crystal	symmetry	system	theory	remark	result
Ge2 Mo1 Si2 Ti1	C2	(100) surface plane, 8.4 Å thick	DFT-PBEsol	-	density of states N(E) averaged over approximately E_F ± 0.2 eV 0.552 states/eV per atom
Mo1 S2	-	ultrathin sheet	WC	-	ionization potential 6.0 eV
Ti3CN2	P-3m1	(10-10) surface, 10.5 Å film	DFT-PBE	-	workfunction 3.9 eV
Ir3 O8 Ru1	Cmmm	neutral Ir vacancy defect (Vac_Ir) (site 2 of 2), cell size N_atoms = 24	DFT-PBEsol	-	density of states N(E) averaged over approximately E_F ± 0.4 eV 0.550 states/eV per atom
Se2 Te2 W1 Zr1	P3m1	-	DFT-PBE	-	density of states N(E) averaged over approximately E_F ± 0.4 eV 0.438 states/eV per atom
InGaS2	P63mc	sheet, 1 layer	optB88-vdW	doubtful	CBM depth below vacuum 4.5 eV
In1 Sb3 Te6	Pm	ultrathin sheet, 2 ML	PBE+D3(BJ)	doubtful: the gap is so narrow that the bands may be crossed or inverted	calculated direct gap E_g,dir 0.413 eV
Hf3 La4 O14 Ti1	R-3m	-	DFT-r2SCAN	doubtful: it includes the strain energy of another functional's geometry	ΔE_mix vs. Fd-3m La2Hf2O7 and Fd-3m La2Ti2O7 2.174 meV atom⁻¹